Simulation summary

We ran LDA on r2SCAN+rVV10 geometries on a shorted capacitor of polar (Pca21) Hf0.5Zr0.5O2 (001) between RuAl(110) electrodes (8 cation planes thick, ordered alloy, CsCl-type RuAl strained to fit the film, abrupt single-domain model, polarization counted from cubic fluorite, with 1/2 H added for each outermost cation at its top interface, polarized away from the top interface) (remark: not checked against measurements; includes any change in the interface's reconstruction) and found that its hydrogenation energy of the interface relative to the stoichiometric one, referenced to H₂ at 0 K, uncorrected is -0.84 eV per H added.